Simulation summary

Compound, Space group, System, Method, Result
La3LuO6, Pm, "neutral La vacancy (site 1 of 3), 30-atom cell, from the pure elements", GGA-PBEsol, defect formation energy 11.3 eV
MgZn3W4O16, P2, "neutral Mg interstitial, 24-atom cell", HSE, computed maximum bandgap in the neighbourhood of the Fermi energy 3.127 eV; computed energy gap between occupied and unoccupied states 1.158 eV; net spin magnetic moment per cell 0.000 μB; maximum local spin moment 0.413 μB
MgPt₅Pd₂(100) slab, I4/mmm, 5.8 Å thick film, r²SCAN+SOC, computed band-gap energy 0.0 eV
Pb₂Sn₂HgS₅(010) slab, Cm, 6.2 Å thick film, r²SCAN, valence band maximum below the vacuum level 4.9 eV
CaZnSbH(112̄0) slab, R3̄m, 6.5 Å thick film, GGA-PBEsol, computed smallest valence-to-conduction band gap at the same k-point 0.842 eV
Ag₆InAl, R3̄, -, GGA-PBEsol, compression modulus 98 GPa
CoAu2AgIn, P3m1, "(11-20) surface, 4.3 Å film", HSE, magnetic moment per atom 0.4 μB/atom
Ca₂MnI₆, -, "Br(I) defect in a sheet, substituted fraction x = 1/24", HSE, valence band maximum below the vacuum level 7.1 eV